Computed values

HISS predicts that La2ZnAl3 in R-3m, No. 166 has a mean atomic volume of 22.2 Å³ per atom.